Calculated properties

* rhombohedral Cs2 Li1 O6 Os2 (space group No. 148): DFT-LDA magnetic moment per atom 0.03 Bohr magnetons per atom
* rhombohedral Ge3 Ru4 Si1 (space group No. 146), biaxially strained by +1% in the (0001) plane: PET-OMat-S+D3(BJ) (machine-learned potential) strain energy 3.159 meV per atom, average in-plane stress (tensile positive) 3.622 GPa
* orthorhombic B2 Fe1 Ni1 (space group No. 31), biaxially strained by -2.4% in the (001) plane: GGA-PBE distance from iron to the furthest atom in its first coordination sphere 2.180 Å, out-of-plane strain ε⊥ for the (001) orientation 2.228 %
* ScInN2 (space group R-3m), -2.4% biaxial strain in the (0001) plane: GGA-PBEsol lowest optical phonon frequency at Γ (imaginary shown as negative) 140.1 cm-1
* rhombohedral Li8 O6 V1 (space group No. 148), same cell size and shape as Li₈HfO₆: GGA-PBE mean distance to the closest neighbouring atom 1.961 Å, mean V-site bond distance (CN = 6) 2.027 Å
* CaCuO2 (space group P4/mmm), +1.2% biaxial strain in the (001) plane: r²SCAN DOS near EF (about ±0.2 eV) 0.173 states/eV per atom, mean Fermi speed 6.756 10⁵ m/s
* hexagonal Hf1 N4 Nb3 (space group No. 187), biaxially strained by -0.75% in the (10-10) plane: GGA-PBEsol DOS near EF (about ±0.2 eV) 0.185 states/eV per atom, strain energy 2.838 meV per atom, average in-plane stress (tensile positive) -5.402 GPa
* tetragonal As1 Cu1 N2 (space group No. 122): PET-MAD-S 1.6 (machine-learned potential) Hill shear modulus 76.07 GPa, Young's modulus (Voigt–Reuss–Hill average) 197.6 GPa, elastic stiffness c11 222.3 GPa, elastic stiffness c12 134.6 GPa, elastic stiffness c13 129.2 GPa, elastic stiffness c33 242.6 GPa
* galena (lead(II) sulfide), initial space group R3m: MACE-MPA-0 (machine-learned potential) B0 50 GPa [lab value: bulk modulus 62 GPa (cubic, 293 K, polycrystal average from single-crystal data)]
* Zr8CN7 (space group C2/m), +2.4% uniaxial strain along [100]: GGA-PBE a-axis lattice constant 21.22 Å, b lattice parameter 3.339 Å, unit cell dimension c 5.618 Å, density 7.036 g/cm^3, mean distance to the closest neighbouring atom 2.291 Å, shortest Zr–neighbor distance in the first coordination shell 2.286 Å
* rhombohedral As2 In5 Sb3 (space group No. 160), P = 1 GPa: GGA-PBE mean atomic volume 33.0 Å3/atom
* monoclinic Ge1 Mg2 N4 Si1 (space group No. 7), P = 10 GPa: r²SCAN (remark: without LO-TO splitting) highest optical phonon frequency at Γ 942 cm-1